Simulation summary

compound; space group; method; integrated intensity of the strongest infrared band [km/mol per formula unit]; total IR intensity per unit volume [km/mol per Å³]; ratio of strongest-line to total infrared intensity (I_max/I_tot) [%]; highest Γ-point phonon frequency without LO–TO splitting [cm^-1]
Sn2SeS; P21/m; r2SCAN+rVV10; 457; 21.92; 20; 268